Simulation summary

Calculations on the O-site F dopant in amorphous InGaZnO (In/Ga/Zn = 2/1/2) (O site, originally CN = 3 with r(O–Ga) = 1.78, 1.91 Å and r(O–In) = 2.15 Å) with r²SCAN (remark: a learned potential made the glass; not checked against measurements; one site in one model) yield an O-vacancy filling reaction energy vs. ½F2 (q_empty = 0, q_filled = +1, EF at CBM, favorable below zero) of -4.83 eV and an O-vacancy filling reaction energy vs. ½F2 (q_empty = +2, q_filled = +1, EF at CBM, favorable below zero) of -3.98 eV.
Calculations on the F-for-O substitution in amorphous In-Ga oxide with 2 In to every 1 Ga (on O site, pre-defect bond distances to Ga/In/In = 1.81/2.14/2.28 Å) with r²SCAN (remark: a learned potential made the glass; not checked against measurements; one site in one model) yield an O-vacancy filling reaction energy vs. ½F2 (q_empty = 0, q_filled = +1, EF at CBM, favorable below zero) of -5.11 eV and an O-vacancy filling reaction energy vs. ½F2 (q_empty = +2, q_filled = +1, EF at CBM, favorable below zero) of -3.94 eV.
With HSE, we obtain for the N-for-O substitution in amorphous In-Ga oxide with 3 In to every 1 Ga (O site with d(O–Ga) = 1.85 Å and d(O–In) = 2.17, 2.31, 2.32 Å in the defect-free cell) (remark: a learned potential made the glass; not checked against measurements, and a related check on crystals missed; one site in one model) an O-vacancy filling reaction energy vs. ½N2 (q_empty = 0, q_filled = -1, EF at CBM, favorable below zero) of 0.19 eV and an O-vacancy filling reaction energy vs. ½N2 (q_empty = +2, q_filled = -1, EF at CBM, favorable below zero) of 0.16 eV.
With r²SCAN, we obtain for the N-for-O substitution in amorphous Ga-Zn oxide with 1 Ga to every 1 Zn (O site with d(O–Ga) = 1.83 Å and d(O–Zn) = 1.97, 2.07, 2.31 Å in the defect-free cell) (remark: a learned potential made the glass; not checked against measurements, and a related check on crystals missed; one site in one model) an O-vacancy filling reaction energy vs. ½N2 (q_empty = 0, q_filled = -1, EF at CBM, favorable below zero) of -0.11 eV and an O-vacancy filling reaction energy vs. ½N2 (q_empty = +2, q_filled = -1, EF at CBM, favorable below zero) of -1.50 eV.
With DD-PBE0, we obtain for the N_O defect in amorphous InGaZnO4 with a low mass density of 4.75 g cm⁻³ (O site, originally CN = 3 with r(O–Ga) = 1.86, 1.89 Å and r(O–In) = 2.23 Å) (remark: a learned potential made the glass; not checked against measurements, and a related check on crystals missed; one site in one model) an O-vacancy filling reaction energy vs. ½N2 (q_empty = 0, q_filled = -1, EF at CBM, favorable below zero) of -1.09 eV and an O-vacancy filling reaction energy vs. ½N2 (q_empty = +2, q_filled = -1, EF at CBM, favorable below zero) of -2.70 eV.
Calculations on the N-for-O substitution in amorphous Ga-Zn oxide with 5 Ga to every 1 Zn (at the oxygen site whose three bonds to gallium measured 1.83, 1.84 and 1.92 Å before defect formation) with DD-PBE0 (remark: a learned potential made the glass; not checked against measurements, and a related check on crystals missed; one site in one model) yield an O-vacancy filling reaction energy vs. ½N2 (q_empty = 0, q_filled = -1, EF at CBM, favorable below zero) of -1.29 eV and an O-vacancy filling reaction energy vs. ½N2 (q_empty = +2, q_filled = -1, EF at CBM, favorable below zero) of -4.93 eV.
With DD-PBE0, we obtain for the F-for-O substitution in amorphous In-Ga oxide with 1 In to every 2 Ga (at the oxygen site bound to gallium at 1.89 and 2.10 Å and to indium at 2.21 and 2.24 Å prior to defect formation) (remark: a learned potential made the glass; not checked against measurements; one site in one model) an O-vacancy filling reaction energy vs. ½F2 (q_empty = 0, q_filled = +1, EF at CBM, favorable below zero) of -4.32 eV and an O-vacancy filling reaction energy vs. ½F2 (q_empty = +2, q_filled = +1, EF at CBM, favorable below zero) of -4.85 eV.
Calculations on the O-site F dopant in amorphous InGaZnO (In/Ga/Zn = 1/3/2) (on O site, pre-defect bond distances to Ga/In/In = 1.87/2.07/2.07 Å) with HSE (remark: a learned potential made the glass; not checked against measurements; one site in one model) yield an O-vacancy filling reaction energy vs. ½F2 (q_empty = 0, q_filled = +1, EF at CBM, favorable below zero) of -3.66 eV and an O-vacancy filling reaction energy vs. ½F2 (q_empty = +2, q_filled = +1, EF at CBM, favorable below zero) of -5.21 eV.
With DD-PBE0, we obtain for the Cl-for-O substitution in amorphous Ga-Zn oxide with 2 Ga to every 1 Zn (O site, originally CN = 3 with r(O–Ga) = 1.82, 1.84 Å and r(O–Zn) = 1.95 Å) (remark: a learned potential made the glass; not checked against measurements; one site in one model; includes a lasting rearrangement of the glass) an O-vacancy filling reaction energy vs. ½Cl2 (q_empty = 0, q_filled = +1, EF at CBM, favorable below zero) of -0.37 eV and an O-vacancy filling reaction energy vs. ½Cl2 (q_empty = +2, q_filled = +1, EF at CBM, favorable below zero) of -2.55 eV.
With HSE, we obtain for the O-site F dopant in amorphous InGaZnO (In/Ga/Zn = 5/1/6) (on O site, pre-defect bond distances to Ga/In/In = 1.84/2.06/2.16 Å) (remark: a learned potential made the glass; not checked against measurements; one site in one model; includes a lasting rearrangement of the glass) an O-vacancy filling reaction energy vs. ½F2 (q_empty = 0, q_filled = +1, EF at CBM, favorable below zero) of -3.53 eV and an O-vacancy filling reaction energy vs. ½F2 (q_empty = +2, q_filled = +1, EF at CBM, favorable below zero) of -4.25 eV.
Calculations on N on O's site in amorphous In-Zn oxide (In:Zn = 5:1) (at an O site originally bonded to Zn at 1.87 Å, Zn at 1.91 Å, In at 2.03 Å) with HSE (remark: a learned potential made the glass; not checked against measurements, and a related check on crystals missed; one site in one model) yield an O-vacancy filling reaction energy vs. ½N2 (q_empty = 0, q_filled = -1, EF at CBM, favorable below zero) of 1.79 eV and an O-vacancy filling reaction energy vs. ½N2 (q_empty = +2, q_filled = -1, EF at CBM, favorable below zero) of 2.17 eV.
Calculations on the O-site F dopant in amorphous InGaZnO (In/Ga/Zn = 3/2/1) (at the oxygen site whose three bonds to indium measured 2.08, 2.13 and 2.27 Å before defect formation) with r²SCAN (remark: a learned potential made the glass; not checked against measurements; one site in one model) yield an O-vacancy filling reaction energy vs. ½F2 (q_empty = 0, q_filled = +1, EF at CBM, favorable below zero) of -4.62 eV and an O-vacancy filling reaction energy vs. ½F2 (q_empty = +2, q_filled = +1, EF at CBM, favorable below zero) of -4.85 eV.
Calculations on the O-site F dopant in amorphous InGaZnO (In/Ga/Zn = 5/1/3) (O site with d(O–Ga) = 1.88 Å and d(O–In) = 2.16, 2.18, 2.23 Å in the defect-free cell) with r²SCAN (remark: a learned potential made the glass; not checked against measurements; one site in one model) yield an O-vacancy filling reaction energy vs. ½F2 (q_empty = 0, q_filled = +1, EF at CBM, favorable below zero) of -5.11 eV and an O-vacancy filling reaction energy vs. ½F2 (q_empty = +2, q_filled = +1, EF at CBM, favorable below zero) of -3.92 eV.
Calculations on the O-site F dopant in amorphous InGaZnO (In/Ga/Zn = 2/1/1) (O site, originally CN = 3 with r(O–Ga) = 1.83, 1.84 Å and r(O–Zn) = 2.03 Å) with r²SCAN (remark: a learned potential made the glass; not checked against measurements; one site in one model) yield an O-vacancy filling reaction energy vs. ½F2 (q_empty = 0, q_filled = +1, EF at CBM, favorable below zero) of -4.97 eV and an O-vacancy filling reaction energy vs. ½F2 (q_empty = +2, q_filled = +1, EF at CBM, favorable below zero) of -3.80 eV.
Calculations on the O-site F dopant in amorphous InGaZnO (In/Ga/Zn = 2/3/1) (at the oxygen site bound to gallium at 1.95 and 2.12 Å and to indium at 2.13 and 2.30 Å prior to defect formation) with HSE06 (relaxed in HSE06) (remark: a learned potential made the glass; not checked against measurements; one site in one model) yield an O-vacancy filling reaction energy vs. ½F2 (q_empty = 0, q_filled = +1, EF at CBM, favorable below zero) of -4.49 eV and an O-vacancy filling reaction energy vs. ½F2 (q_empty = +2, q_filled = +1, EF at CBM, favorable below zero) of -4.90 eV.
With DD-PBE0, we obtain for F on O's site in amorphous Ga-Zn oxide (Ga:Zn = 1:5) (at an O site originally bonded to Zn at 1.93 Å, Zn at 1.95 Å, Zn at 1.95 Å, Zn at 2.02 Å) (remark: a learned potential made the glass; not checked against measurements; one site in one model) an O-vacancy filling reaction energy vs. ½F2 (q_empty = 0, q_filled = +1, EF at CBM, favorable below zero) of -3.40 eV and an O-vacancy filling reaction energy vs. ½F2 (q_empty = +2, q_filled = +1, EF at CBM, favorable below zero) of -6.37 eV.